Calculated properties

## C20H8CoN6S8 [P-1]
r2SCAN+rVV10 results
elastic stiffness constant C44: 6.7 GPa
elastic stiffness constant C55: 11.1 GPa
elastic stiffness constant C66: 4.9 GPa
elastic stiffness constant C14: 2.3 GPa
elastic stiffness constant C15: -0.5 GPa
elastic stiffness constant C16: -3.9 GPa

## Tl2UCl4F2 [C2/m]
r2SCAN+rVV10 shifted to the HSE06 gap results
n_∞: 1.84
electronic dielectric constant: 3.39
refractive index n (λ = 589 nm): 1.87
long-wavelength refractive-index anisotropy: 0.083
birefringence at 589 nm: 0.092
V_d: 40

## Ca2Pt5Ag5 [Pmmm]
DFT-r2SCAN results
first-neighbor distance r(Pt–Pt): 2.67 angstrom
minimum platinum–silver bond distance d_min: 2.74 angstrom
minimum calcium–silver bond distance d_min: 3.09 angstrom

## BaLaON [R3m]
DFT-r2SCAN results
mean atomic volume: 19.9 Å³/atom

## Sr2Eu(AsO4)2 [R-3m]
DFT-r2SCAN results
resistivity–mean free path product along the worst axis: 955 ×10⁻¹⁶ Ω m²
transport spin polarization: 54 %

## CeNiIn4 [Cmcm]
DFT-r2SCAN results
normalized volume derivative of the magnetic moment, (V/M)(dM/dV): 0.48
bulk modulus: 71.6 GPa

## La2ZnCoO6 [R-3]
r2SCAN+U results
O-site V_zz: 9.45 ×10²¹ V/m²
O-site field-gradient asymmetry parameter: 0.21
O quadrupolar coupling constant C_Q (absolute value): 5.85 MHz
maximum oxygen nuclear quadrupole resonance (NQR) frequency: 1.74 MHz

## TbPtP [P-6m2]
DFT-r2SCAN results
mean atomic volume: 19.1 Å³/atom